{"formula": "P63/mmc SrAgP(0001) on P63/mmc MoSe2(0001)", "xc": "r2SCAN+rVV10", "work of separation (WoS) [J m⁻²]": 0.695, "shortest film–substrate distance [Å]": 3.07, "interfacial dipole shift [eV]": -2.38}
{"formula": "I4/mmm Ba2ZrO4(001) on F-43m NbRuSb(100), fit 2", "xc": "r2SCAN+rVV10", "work of separation (WoS) [J m⁻²]": 1.31, "shortest film–substrate distance [Å]": 1.99, "interfacial dipole shift [eV]": -1.83}
{"formula": "N-terminated Ta2N(0001)/Ag(001) interface", "xc": "r2SCAN+rVV10", "interfacial cleavage energy [J m⁻²]": 1.35, "metal–substrate work of adhesion Wa (not exceeding 2σ_metal) [J m⁻²]": 1.35, "wetting angle [°]": 87.4, "interface distance d_int [Å]": 1.95}
{"formula": "Hf2Ge(211) (I4/mcm) with a Pt5Se4(001) (P2_1/c) overlayer", "xc": "r2SCAN+rVV10", "work of separation (WoS) [J m⁻²]": 2.49, "shortest film–substrate distance [Å]": 2.39, "Φ(Pt5Se4) − Φ(Hf2Ge) [eV]": 1.22}
{"formula": "AlAs(111)A (F-43m) with an Ir(111) (Fm-3m) overlayer", "xc": "r2SCAN+rVV10", "remark": "this method failed a lab check: work of separation", "work of separation (WoS) [J m⁻²]": 2.36}
{"formula": "LiI(110) (Fm-3m) with a ZrTe2(0001) (P-3m1) overlayer", "xc": "r2SCAN+rVV10", "remark": "this method failed a lab check: work of separation", "work of separation (WoS) [J m⁻²]": 0.187}
{"formula": "TmMg(110) (Pm-3m) with a MoB(001) (I4_1/amd) overlayer", "xc": "r2SCAN+rVV10", "work of separation (WoS) [J m⁻²]": 3.47, "shortest film–substrate distance [Å]": 2.27, "Φ(MoB) − Φ(TmMg) [eV]": 0.794}
{"formula": "Bi2O2Te(103) (I4/mmm) with a TiO(201) (C2/m) overlayer", "xc": "r2SCAN+rVV10", "remark": "this method failed a lab check: work of separation", "work of separation (WoS) [J m⁻²]": 2.59}
{"formula": "FeSi2(110) (Cmce) with a CaS(100) (Fm-3m) overlayer", "xc": "r2SCAN+rVV10", "work of separation (WoS) [J m⁻²]": 0.773, "shortest film–substrate distance [Å]": 2.40, "interfacial dipole shift [eV]": -1.92}
{"formula": "Pm-3m LaMg(100) on P42/mnm TiO2(100)", "xc": "r2SCAN+rVV10", "remark": "this method failed a lab check: work of separation", "work of separation (WoS) [J m⁻²]": 1.99}
{"formula": "WSe2(0001) (P6_3/mmc) with a HoN(100) (Fm-3m) overlayer", "xc": "r2SCAN+rVV10", "work of separation (WoS) [J m⁻²]": 0.552, "shortest film–substrate distance [Å]": 3.18, "interfacial dipole shift [eV]": -0.628}
{"formula": "Ba2ZnSb2(011) (Ibam) with a Sr3P2O8(01-12) (R-3m) overlayer", "xc": "r2SCAN+rVV10", "work of separation (WoS) [J m⁻²]": 0.564, "shortest film–substrate distance [Å]": 2.54, "interfacial dipole shift [eV]": -1.45}
{"formula": "Tl2PtCl6(110) (Fm-3m) with an AlAs(110) (F-43m) overlayer", "xc": "r2SCAN+rVV10", "work of separation (WoS) [J m⁻²]": 0.601, "shortest film–substrate distance [Å]": 2.24, "interfacial dipole shift [eV]": -0.571}
{"formula": "CaMg2Sb2(0001) (P-3m1) with a BaPdS2(110) (Cmcm) overlayer", "xc": "r2SCAN+rVV10", "work of separation (WoS) [J m⁻²]": 0.595, "shortest film–substrate distance [Å]": 2.49, "interfacial dipole shift [eV]": -1.05}
{"formula": "Nb4AlC3(0001) (P6_3/mmc) with a NbAs(101) (I4_1md) overlayer", "xc": "r2SCAN+rVV10", "work of separation (WoS) [J m⁻²]": 3.71, "shortest film–substrate distance [Å]": 2.47, "Φ(NbAs) − Φ(Nb4AlC3) [eV]": -0.0717}
{"formula": "MoS2(0001) (P6_3/mmc) with a TaBO4(100) (I4_1/amd) overlayer", "xc": "r2SCAN+rVV10", "work of separation (WoS) [J m⁻²]": 0.444, "shortest film–substrate distance [Å]": 2.84, "interfacial dipole shift [eV]": 0.249}
{"formula": "NbBO4(110) (I4_1/amd) with a HoAs(100) (Fm-3m) overlayer", "xc": "r2SCAN+rVV10", "remark": "this method failed a lab check: work of separation", "work of separation (WoS) [J m⁻²]": 0.849}
{"formula": "HfO2(110) (Pca2_1) with a Ta2Si(101) (I4/mcm) overlayer", "xc": "r2SCAN+rVV10", "remark": "this method failed a lab check: work of separation", "work of separation (WoS) [J m⁻²]": 2.25}
{"formula": "InAs(110) (F-43m) with a NaBr(100) (Fm-3m) overlayer", "xc": "r2SCAN+rVV10", "work of separation (WoS) [J m⁻²]": 0.309, "shortest film–substrate distance [Å]": 2.94, "interfacial dipole shift [eV]": -0.705}
{"formula": "Fm-3m Co(111) on Pnnm OsSb2(110), fit 3", "xc": "r2SCAN+rVV10", "remark": "this method failed a lab check: work of separation", "work of separation (WoS) [J m⁻²]": 2.02}
{"formula": "WSi2(110) (I4/mmm) with a Cu3Al(100) (Pmmn) overlayer", "xc": "r2SCAN+rVV10", "work of separation (WoS) [J m⁻²]": 3.64, "shortest film–substrate distance [Å]": 2.50, "Φ(Cu3Al) − Φ(WSi2) [eV]": 0.634}
{"formula": "BaTiO3(100) (Amm2) with a Te(10-10) (P3_121) overlayer", "xc": "r2SCAN+rVV10", "work of separation (WoS) [J m⁻²]": 0.443, "shortest film–substrate distance [Å]": 2.04, "interfacial dipole shift [eV]": 1.99}
{"formula": "RuAl(110) on LaAlO3(10−10) (rhombohedral perovskite structure)", "xc": "r2SCAN+rVV10", "remark": "this method failed a lab check: a work of adhesion's change between two substrates", "interfacial cleavage energy [J m⁻²]": 1.25, "metal–substrate work of adhesion Wa (not exceeding 2σ_metal) [J m⁻²]": 1.25, "wetting angle [°]": 122}
{"formula": "Cu2ZnSnS4(100) (I-4) with a FeP2(101) (Pnnm) overlayer", "xc": "r2SCAN+rVV10", "work of separation (WoS) [J m⁻²]": 1.69, "shortest film–substrate distance [Å]": 2.10, "interfacial dipole shift [eV]": 0.170}